{"compound": "BiAg2CaSb", "space_group": "P4/nmm, tetragonal", "method": "r2SCAN+rVV10", "calculated bandgap [eV]": 0.0}
{"compound": "Sn2Tl2Se3", "space_group": "C2/m, monoclinic", "method": "r2SCAN+rVV10", "density of states at the Fermi level with spin-orbit coupling [per eV per atom]": 0.002}
{"compound": "ZrAc2N2S2", "space_group": "I4/mmm, tetragonal", "method": "DFT-HSE06", "calculated min. direct gap [eV]": 1.90, "calculated energy gap including spin-orbit interaction [eV]": 1.83, "calculated direct band gap with SOC [eV]": 1.83}
{"compound": "ZrBaSe3", "space_group": "Pnma, orthorhombic", "method": "r2SCAN with spin–orbit coupling", "r2SCAN+SOC band gap [eV]": 0.57}